r2SCAN+D3(BJ)-ATM gives LaPdGeO in P4/nmm a DOS within ~0.2 eV of E$_F$ of 0.268 states/eV per atom. LDA predicts that LuCoIrGe2 in I-4m2 (-0.75% biaxial strain in the (001) plane) has a DOS within ~0.2 eV of E$_F$ of 0.439 states/eV per atom. PBEsol predicts that LaZn$_2$Al$_2$ in P4/mmm, tetragonal (with the lattice vectors of SrZn$_2$Al$_2$) has a DOS within ~0.2 eV of E$_F$ of 0.289 states/eV per atom, an unscreened plasma energy averaged over polarisation directions of 4.297 eV, a ħω_p,ab of 4.519 eV, a bare c-axis plasma frequency ω$_p$,c of 3.812 eV, a ρ × λ (directional average) of 19.44 10⁻¹⁶ Ω m² and a ρλ perpendicular to the c-axis of 17.57 10⁻¹⁶ Ω m². PBEsol predicts that YAu$_2$Ge$_2$ in I4/mmm, tetragonal (9 GPa) has a DOS within ~0.2 eV of E$_F$ of 0.222 states/eV per atom.